Compound	Symmetry	System	Theory	Remark	Theoretical band gap [eV]
Mg2Sc2MoWO8	C2/m	+1.5% uniaxial strain along [010]	LC-ωPBE	not the ground state	7.5